Compound & System & Theory & Remark & Mean phonon-defect scattering rate (0.5 THz) [ns⁻¹] & Mean phonon-defect scattering rate (1 THz) [ns⁻¹] & Mean phonon-defect scattering rate (1.5 THz) [ns⁻¹] & Mean phonon-defect scattering rate (2 THz) [ns⁻¹] \\
\hline
indium arsenide (InAs) & fluorine substituting for arsenic (F_{As}), 1E20 defects/cm3 of charge +2, F relaxes away from the ideal site, phonon scattering by carriers not included & PBEsol (partly with r2SCAN force constants) + T-matrix and Boltzmann transport & the same calculation in r2SCAN missed its lab check on dopants that give free carriers; the defect's scattering is probably a little low; the host's gap nearly or wholly closes in this functional; rough, as a distortion around the defect is nearly unstable & 1.5 & 73 & 74 & 75 \\